DFT results

Task: estimate the B3LYP-D4/C-PCM result for the third transition state in the aqueous cleavage of the Ge-Ge bond of Ge(GeH3)(OH)2-GeH3 (a cluster model of germanium) by F⁻ (4 further explicit waters, etchant at 1 mol/L, associative path; at this point: H transfer).
Answer: length of the Ge–Ge bond to the leaving group 4.130 Å and imaginary frequency magnitude 1409 cm^-1

Q: What does B3LYP-D4/C-PCM give for the first transition state in the aqueous cleavage of the Ge-Ge bond of GeH3-GeH3 (a cluster model of germanium) by water (helped by NH3) (3 further explicit waters, etchant at 1 mol/L, direct path with no adduct; at this point: Ge-O forms, Ge-Ge breaks and H transfer)?
A: The length of the Ge–Ge bond to the leaving group is 3.260 Å, the imaginary frequency magnitude is 48 cm^-1, the length of the forming Ge–O bond is 1.899 Å and the angle of the bond being formed to the leaving-group bond is 177 degrees.